First-principles data

amorphous indium gallium zinc oxide with an atomic ratio of In:Ga:Zn = 3:1:1, In atom (bonded to 6 O at 2.10 to 2.35 Å), defect-free, quenched sample 2 by r²SCAN (remark: such values missed their lab check, which had only other elements; a learned potential made the glass) => quadrupole coupling C_Q of ¹¹⁵In -265 MHz, field-gradient asymmetry η 0.56
amorphous InZnO_x (In/Zn = 1/1), In atom (with a share of the trapped electrons; neighbours O at 2.17, 2.20, 2.21, 2.21 and 2.37 Å; nearest metal In at 2.87 Å; 4.89 Å from the defect) at interstitial H (charge -1; as a hydroxyl; nearest metals Zn at 2.5 Å, Zn at 2.6 Å, Zn at 2.7 Å, In at 2.8 Å and Zn at 3.0 Å) by HSE06 on r²SCAN geometries (remark: such values missed their lab check, which had only other elements; a learned potential made the glass; it may ionize in a larger cell; metals trap two of the electrons, and in HSE06 such forms are almost never as stable as charge +1; includes a lasting rearrangement of the glass) => quadrupole coupling C_Q of ¹¹⁵In 193 MHz, field-gradient asymmetry η 0.25
amorphous InZnO_x (In/Zn = 1/3), In atom (bonded to 5 O; 3.69 Å from the defect) at an O vacancy holding two H (charge 0; as two H on metals; the missing O was bonded to 1 In and 3 Zn; nearest metals Zn at 2.1 Å, Zn at 2.1 Å, Zn at 2.3 Å, In at 2.3 Å and Zn at 3.2 Å) by HSE06 on r²SCAN geometries (remark: such values missed their lab check, which had only other elements; a learned potential made the glass) => quadrupole coupling C_Q of ¹¹⁵In 230 MHz
amorphous InGaO_x (In/Ga = 1/1), In atom (bonded to 6 O at 2.07 to 2.30 Å), defect-free, quenched sample 2 by LAK on r²SCAN geometries (remark: such values missed their lab check, which had only other elements; a learned potential made the glass) => quadrupole coupling C_Q of ¹¹⁵In -266 MHz
a-InGaZnO4, In atom (bonded to 5 O; 3.72 Å from the defect) at an O vacancy holding one H (charge -1; as H on metal; the missing O was bonded to 1 In and 2 Ga; nearest metals Ga at 1.5 Å, Zn at 1.6 Å, Zn at 2.3 Å, Ga at 2.5 Å and Ga at 3.0 Å) by LAK on r²SCAN geometries (remark: such values missed their lab check, which had only other elements; a learned potential made the glass; metals trap two of the electrons, and in HSE06 such forms are almost never as stable as charge +1) => quadrupole coupling C_Q of ¹¹⁵In 275 MHz
amorphous indium gallium zinc oxide with an atomic ratio of In:Ga:Zn = 2:1:2, In atom (bonded to 4 O at 2.00 to 2.11 Å) (the higher in coupling of 2 such), defect-free, quenched sample 1 by r²SCAN with semicore states (remark: such values missed their lab check, which had only other elements; a learned potential made the glass) => quadrupole coupling C_Q of ¹¹⁵In -204 MHz
amorphous InZnO_x (In/Zn = 5/1), In atom (bonded to 5 O; 3.98 Å from the defect) at interstitial H (charge -1; as H on metal; nearest metals In at 1.9 Å, In at 1.9 Å, Zn at 2.8 Å, Zn at 2.9 Å and In at 3.1 Å) by HSE06 on r²SCAN geometries (remark: such values missed their lab check, which had only other elements; a learned potential made the glass; usually not the lowest form at this charge; includes a lasting rearrangement of the glass) => quadrupole coupling C_Q of ¹¹⁵In 198 MHz
amorphous indium gallium zinc oxide with an atomic ratio of In:Ga:Zn = 2:2:1, In atom (bonded to 5 O; 3.41 Å from the defect) at interstitial H (charge -1; as H on metal; nearest metals In at 1.8 Å, Ga at 1.9 Å, Zn at 3.3 Å, In at 3.4 Å and In at 3.4 Å) by HSE06 on r²SCAN geometries (remark: such values missed their lab check, which had only other elements; a learned potential made the glass; usually not the lowest form at this charge; includes a lasting rearrangement of the glass) => quadrupole coupling C_Q of ¹¹⁵In -243 MHz
amorphous indium gallium zinc oxide with an atomic ratio of In:Ga:Zn = 3:1:2, In atom (bonded to 5 O at 2.03 to 2.30 Å), defect-free, quenched sample 5 by HSE06 on r²SCAN geometries (remark: such values missed their lab check, which had only other elements; a learned potential made the glass) => quadrupole coupling C_Q of ¹¹⁵In 151 MHz
amorphous indium gallium zinc oxide with an atomic ratio of In:Ga:Zn = 1:1:4, In atom (with a share of the trapped electrons; neighbours O at 2.10, 2.20, 2.30 and 2.40 Å; nearest metal Zn at 2.68 Å; 4.08 Å from the defect) at interstitial H (charge -1; as a hydroxyl; nearest metals Ga at 2.4 Å, Zn at 2.5 Å, Zn at 2.6 Å, Ga at 2.8 Å and Ga at 3.0 Å) by LAK on r²SCAN geometries (remark: such values missed their lab check, which had only other elements; a learned potential made the glass; it may ionize in a larger cell; metals trap two of the electrons, and in HSE06 such forms are almost never as stable as charge +1) => quadrupole coupling C_Q of ¹¹⁵In -247 MHz, field-gradient asymmetry η 0.33
amorphous In2O3, In atom (neighbours O at 2.13, 2.13, 2.13, 2.15 and 2.21 Å; nearest metal In at 3.16 Å; 2.47 Å from the defect) at an O vacancy (charge +2; the missing O was bonded to 3 In; nearest metals In at 2.5 Å, In at 2.9 Å, In at 3.2 Å, In at 3.6 Å and In at 3.8 Å) by r²SCAN (remark: such values missed their lab check, which had only other elements; a learned potential made the glass; includes a lasting rearrangement of the glass) => quadrupole coupling C_Q of ¹¹⁵In 281 MHz, field-gradient asymmetry η 0.35
amorphous In-Ga-Zn oxide (In:Ga:Zn = 4:1:1), In atom (bonded to 6 O; 3.27 Å from the defect) at interstitial H (charge +1; as a hydroxyl; nearest metals Ga at 2.5 Å, In at 2.5 Å, In at 2.5 Å, Zn at 2.7 Å and In at 3.3 Å) by r²SCAN (remark: such values missed their lab check, which had only other elements; a learned potential made the glass) => quadrupole coupling C_Q of ¹¹⁵In -138 MHz, field-gradient asymmetry η 0.09
amorphous InGaO_x (In/Ga = 3/1), In atom (bonded to 6 O; 3.72 Å from the defect) at interstitial H (charge -1; as H on metal; nearest metals Ga at 1.5 Å, Ga at 3.0 Å, In at 3.0 Å, Ga at 3.1 Å and Ga at 3.2 Å) by HSE06 on r²SCAN geometries (remark: such values missed their lab check, which had only other elements; a learned potential made the glass; usually not the lowest form at this charge) => quadrupole coupling C_Q of ¹¹⁵In -328 MHz
amorphous InZnO_x (In/Zn = 1/2), In atom (bonded to 4 O; to 5 O without the defect; 2.40 Å from the defect) at an O vacancy (charge +2; the missing O was bonded to 3 In and 2 Zn; nearest metals Zn at 2.2 Å, In at 2.4 Å, In at 2.4 Å, Zn at 2.4 Å and In at 2.6 Å) by LAK on r²SCAN geometries (remark: such values missed their lab check, which had only other elements; a learned potential made the glass; the sign means little, as η is near 1) => quadrupole coupling C_Q of ¹¹⁵In 178 MHz
amorphous In-Ga-Zn oxide (In:Ga:Zn = 2:1:3), In atom (bonded to 5 O at 2.07 to 2.20 Å) (the lower in coupling of 2 such), defect-free, quenched sample 2 by r²SCAN (remark: such values missed their lab check, which had only other elements; a learned potential made the glass) => quadrupole coupling C_Q of ¹¹⁵In -83 MHz, field-gradient asymmetry η 0.43
amorphous In-Ga-Zn oxide (In:Ga:Zn = 5:1:3), In atom (bonded to 6 O; 3.97 Å from the defect) at an O vacancy holding two H (charge +2; as one H on metal and a hydroxyl; the missing O was bonded to 2 In and 1 Zn; nearest metals In at 2.0 Å, In at 2.1 Å, Zn at 2.3 Å, In at 3.2 Å and Zn at 3.3 Å) by HSE06 on r²SCAN geometries (remark: such values missed their lab check, which had only other elements; a learned potential made the glass) => quadrupole coupling C_Q of ¹¹⁵In 125 MHz
amorphous indium gallium zinc oxide with an atomic ratio of In:Ga:Zn = 1:3:2, In atom (bonded to 4 O and 2 H; to 5 O without the defect; 1.83 Å from the defect) at an O vacancy holding two H (charge 0; as two H on metals; the missing O was bonded to 2 In and 1 Ga; nearest metals In at 1.8 Å, Ga at 1.8 Å, In at 2.3 Å, Ga at 3.1 Å and Ga at 3.2 Å) by HSE06 on r²SCAN geometries (remark: such values missed their lab check, which had only other elements; a learned potential made the glass) => quadrupole coupling C_Q of ¹¹⁵In 270 MHz
amorphous indium gallium zinc oxide with an atomic ratio of In:Ga:Zn = 2:1:1, In atom (bonded to 5 O; 3.60 Å from the defect) at an O vacancy holding two H (charge +2; as one H on metal and a hydroxyl; the missing O was bonded to 4 In; nearest metals In at 2.0 Å, In at 2.3 Å, In at 2.4 Å, In at 2.7 Å and In at 3.6 Å) by HSE06 on r²SCAN geometries (remark: such values missed their lab check, which had only other elements; a learned potential made the glass) => quadrupole coupling C_Q of ¹¹⁵In 186 MHz
amorphous In-Ga-Zn oxide (In:Ga:Zn = 2:3:1), In atom (bonded to 5 O; to 6 O without the defect; 2.80 Å from the defect) at an O vacancy holding one H (charge -1; as H on metal; the missing O was bonded to 1 In, 2 Ga and 1 Zn; nearest metals Zn at 1.5 Å, Ga at 1.8 Å, Ga at 2.1 Å, Zn at 2.6 Å and In at 3.6 Å) by HSE06 on r²SCAN geometries (remark: such values missed their lab check, which had only other elements; a learned potential made the glass; metals trap two of the electrons, and in HSE06 such forms are almost never as stable as charge +1) => quadrupole coupling C_Q of ¹¹⁵In 173 MHz
amorphous InZnO_x (In/Zn = 2/1), In atom (bonded to 5 O; to 6 O without the defect; 2.18 Å from the defect) at an O vacancy (charge +2; the missing O was bonded to 3 In and 1 Zn; nearest metals In at 2.1 Å, In at 2.2 Å, Zn at 2.3 Å, In at 2.7 Å and Zn at 3.2 Å) by r²SCAN (remark: such values missed their lab check, which had only other elements; a learned potential made the glass; includes a lasting rearrangement of the glass) => quadrupole coupling C_Q of ¹¹⁵In 239 MHz, field-gradient asymmetry η 0.28
amorphous indium gallium zinc oxide with an atomic ratio of In:Ga:Zn = 5:1:6, In atom (bonded to 6 O; 3.47 Å from the defect) at an O vacancy (charge +2; the missing O was bonded to 1 In and 3 Zn; nearest metals Zn at 1.8 Å, Zn at 2.4 Å, Zn at 2.5 Å, Zn at 2.9 Å and In at 3.2 Å) by LAK on r²SCAN geometries (remark: such values missed their lab check, which had only other elements; a learned potential made the glass) => quadrupole coupling C_Q of ¹¹⁵In 157 MHz
amorphous indium gallium zinc oxide with an atomic ratio of In:Ga:Zn = 1:1:2, In atom (bonded to 6 O; 3.70 Å from the defect) at an O vacancy holding one H (charge +1; as H on metal; the missing O was bonded to 1 In, 1 Ga and 2 Zn; nearest metals Zn at 1.6 Å, In at 2.0 Å, Ga at 2.5 Å, Zn at 3.1 Å and Zn at 3.3 Å) by HSE06 on r²SCAN geometries (remark: such values missed their lab check, which had only other elements; a learned potential made the glass; includes a lasting rearrangement of the glass) => quadrupole coupling C_Q of ¹¹⁵In 103 MHz
amorphous indium gallium zinc oxide with an atomic ratio of In:Ga:Zn = 10:1:1, In atom (bonded to 5 O; 3.42 Å from the defect) at an O vacancy (charge +2; the missing O was bonded to 3 In; nearest metals In at 1.7 Å, In at 2.3 Å, In at 2.4 Å, In at 3.1 Å and In at 3.3 Å) by HSE06 on r²SCAN geometries (remark: such values missed their lab check, which had only other elements; a learned potential made the glass; includes a lasting rearrangement of the glass) => quadrupole coupling C_Q of ¹¹⁵In 139 MHz
amorphous In-Ga oxide (In:Ga = 1:5), In atom (bonded to 5 O; 3.48 Å from the defect) at an O vacancy (charge 0; the missing O was bonded to 1 In and 3 Ga; nearest metals Ga at 1.3 Å, In at 2.2 Å, Ga at 2.4 Å, Ga at 3.0 Å and In at 3.5 Å) by LAK on r²SCAN geometries (remark: such values missed their lab check, which had only other elements; a learned potential made the glass) => quadrupole coupling C_Q of ¹¹⁵In -188 MHz